Relaxed structures from a DFT study of a free-standing (001) film of 6 cation layers cut from polar orthorhombic (Pca21) ZrO2; polar axis c, at -1.5% biaxial strain, bare, faces named by its polarization as cut

They can include metastable forms, forms that only their symmetry keeps from distorting, and reference structures, such as a clean host or a free molecule. Many lattices were held, and may come from another functional. Learned potentials proposed many of the starting structures, and made any amorphous part.

A film (24 O and 12 Zr atoms), relaxed in r2SCAN+rVV10:
36
Lattice="4.9863 0 0 0 5.1941 0 0 0 28.8" pbc="T T F"
O 4.522 1.773 7.023
O 0.45 4.37 7.024
Zr 0.924 0.817 8.043
Zr 4.047 3.414 8.042
O 2.424 2.124 8.895
O 2.547 4.721 8.896
O 0.008 2.247 9.506
O 4.963 4.844 9.506
Zr 3.505 0.908 10.36
Zr 1.464 3.506 10.36
O 1.973 0.108 11.388
O 2.997 2.705 11.387
O 4.459 0.782 12.201
O 0.509 3.379 12.201
Zr 3.928 2.585 13.226
Zr 1.039 5.182 13.225
O 2.449 1.275 14.145
O 2.519 3.872 14.144
O 0.024 1.356 14.654
O 4.943 3.953 14.655
Zr 3.531 0.046 15.574
Zr 1.435 2.642 15.573
O 3.001 1.844 16.6
O 1.968 4.441 16.6
O 0.502 2.516 17.41
O 4.467 5.113 17.411
Zr 3.958 1.711 18.44
Zr 1.012 4.308 18.44
O 2.47 0.372 19.294
O 2.5 2.97 19.294
O 0.054 0.494 19.905
O 4.917 3.091 19.905
Zr 1.554 1.799 20.757
Zr 3.417 4.397 20.757
O 2.942 0.844 21.777
O 2.029 3.441 21.777

A film (24 O and 12 Zr atoms), relaxed in r2SCAN+rVV10:
36
Lattice="4.9863 0 0 0 5.1941 0 0 0 29.5" pbc="T T F"
O 1.544 1.101 6.991
O 4.259 3.646 7.27
Zr 2.743 2.392 7.915
Zr 0.417 5.038 8.137
O 3.964 1.111 8.732
O 1.95 3.919 9.074
O 1.582 1.375 9.611
O 4.601 4.201 10.055
Zr 3.016 0.215 10.55
Zr 0.801 2.817 10.893
O 4.228 1.588 11.38
O 2.336 3.907 11.866
O 1.882 1.256 12.247
O 4.986 3.584 12.774
Zr 3.385 2.372 13.221
Zr 1.2 4.974 13.596
O 4.588 0.984 14.041
O 2.72 3.867 14.577
O 2.25 1.326 14.923
O 0.383 4.209 15.46
Zr 3.77 0.218 15.904
Zr 1.586 2.82 16.279
O 4.971 1.609 16.726
O 3.09 3.936 17.253
O 2.635 1.286 17.634
O 0.744 3.605 18.121
Zr 4.17 2.376 18.606
Zr 1.954 4.977 18.95
O 0.371 0.993 19.445
O 3.391 3.819 19.888
O 3.024 1.275 20.426
O 1.009 4.085 20.769
Zr 4.558 0.158 21.363
Zr 2.233 2.805 21.584
O 0.715 1.55 22.229
O 3.431 4.095 22.509

A film (24 O and 12 Zr atoms), relaxed in r2SCAN+rVV10:
36
Lattice="4.9863 0 0 0 5.1941 0 0 0 29.4" pbc="T T F"
O 2.619 2.291 6.977
O 0.149 4.727 7.15
Zr 1.39 1.006 7.871
Zr 3.859 3.493 8.079
O 2.612 4.934 8.732
O 4.96 1.939 9.005
O 2.467 2.214 9.61
O 4.822 4.389 9.891
Zr 3.568 0.726 10.502
Zr 1.063 3.1 10.839
O 2.327 4.626 11.412
O 0.01 1.529 11.788
O 2.5 1.884 12.239
O 0.163 3.986 12.61
Zr 1.432 0.338 13.172
Zr 3.924 2.677 13.546
O 2.66 4.223 14.094
O 4.984 1.115 14.495
O 2.49 1.484 14.905
O 4.814 3.57 15.306
Zr 3.55 5.116 15.855
Zr 1.056 2.261 16.229
O 2.326 3.806 16.791
O 4.975 0.714 17.161
O 2.478 1.069 17.612
O 0.162 3.167 17.989
Zr 1.426 4.692 18.562
Zr 3.907 1.872 18.898
O 2.653 3.403 19.509
O 0.022 0.384 19.79
O 2.515 0.659 20.395
O 4.862 2.858 20.668
Zr 3.616 4.299 21.321
Zr 1.099 1.592 21.529
O 2.34 3.065 22.25
O 4.856 0.307 22.423
